Task: estimate the r²SCAN+rVV10 result for one Na atom on free-standing monolayer 1H-MoS2 with O in place of one S of the upper face (where it lands from above) (remark: the spin state depends on the k-mesh).
Answer: Na magnetic moment (Hirshfeld) 0.00 μ_B and net magnetic moment (spin) 1 μ_B